{"formula": "chlorinated monoclinic HfO2(-111), with 9.2 Cl per nm²", "case": "reaction Hf(THF)2* + 4 Cl* → Hf vacancy + HfCl4(THF)2(g) at a top Hf atom (originally bonded to 4 O and 3 Cl), 1.31 nm² cell", "xc": "r2SCAN+rVV10", "remark": "not checked against measurements; a state may be metastable; crowded by its periodic images; includes the strain of a crowded layer; may include a rearrangement of the surface", "desorption energy of the etch product [eV]": 1.76}
{"formula": "bare (111) face of copper", "case": "methoxytrimethylsilane adsorbed, 0.88 nm² slab cell, gas phase at 10 Pa", "xc": "transition-state theory on optB88-vdW//r2SCAN+rVV10", "remark": "not checked against measurements", "log10 of the equilibrium fractional coverage by the intact molecule, ignoring reactions (250 °C)": -7.8}